{"formula": "Ir₃W", "sg": "Pmmn", "case": "(100) slab, 8.7-Å-thick slab", "xc": "PBEsol", "electron work function [eV]": 5.4}
{"formula": "CdCl₆InRb", "sg": "P312", "xc": "PET-OMAD-S+D3(BJ) (machine-learned potential)", "bulk modulus [GPa]": 18}